Computed values

HSE06 hybrid DFT gives Ti in an interstitial position in beta-silicon nitride (spin magnetic moments of 1 and 0 μB in charge states -1 and -2, respectively) (remark: one charge is never the lowest (negative U); a lower electronic state was found; such values missed their lab check) an E(q = -1, R_eq of q = -2) − E(q = -1, R_eq of q = -1) of 1.19 eV, a Huang–Rhys S of the final charge state -1 after a vertical transition at the geometry of charge state -2 of 24, an accepting-mode phonon energy ħΩ for charge state -1, along the -1/-2 configuration coordinate of 43 meV, an E(q = -2, R_eq of q = -1) − E(q = -2, R_eq of q = -2) of 1.03 eV, a Huang–Rhys S of the final charge state -2 after a vertical transition at the geometry of charge state -1 of 20 and an accepting-mode phonon energy ħΩ for charge state -2, along the -1/-2 configuration coordinate of 45 meV.

ωB97M-V//r²SCAN+rVV10 predicts that SiHMe3 adsorbed on a free monolayer of MoS2 (coverage 0.72 per nm², intact) (remark: not checked against measurements) has a ΔE_ads (negative means binding) of -0.40 eV.

scalar-relativistic Hartree-Fock gives an isolated pair of neutral B and Ta atoms (lowest electronic state found, relative to the separate atoms) (remark: not checked against measurements; lacks spin-orbit coupling, which matters here) an interaction potential at an internuclear distance of 1.3 Å of 9.818 eV, an interaction potential at an internuclear distance of 1.4 Å of 5.802 eV, an interaction potential at an internuclear distance of 1.5 Å of 3.181 eV, an interaction potential at an internuclear distance of 1.6 Å of 1.548 eV and an interaction potential at an internuclear distance of 1.8 Å of -0.768 eV.

PBEsol on r²SCAN geometries predicts that the recoil ejection of SiH from the surface of Si(110) with a monolayer of H in on-top sites (one per top-layer Si) (kick 50° from the outward normal at a random open azimuth to the group SiH as a whole, which has 3 Si-Si bonds to the surface and whose Si lies 1.22 Å below the highest atom, 1.25 nm² cell at 0 K) (remark: the same calculation in r2SCAN missed its lab check on differences between elements' cohesive energies) has an unrelaxed binding energy of SiH (cost of removal as a neutral unit, all atoms fixed) of 7.33 eV.